{"compound": "tetragonal diplatinum silicide", "space_group": "I4/mmm", "system": "in tension along [001], other stresses relaxed", "method": "r²SCAN", "separation of the neighboring platinum atoms pulled apart most under tensile loading to 12.5% strain [Å]": 3.352, "separation of the neighboring platinum atoms pulled apart most under tensile loading to 15% strain [Å]": 3.426}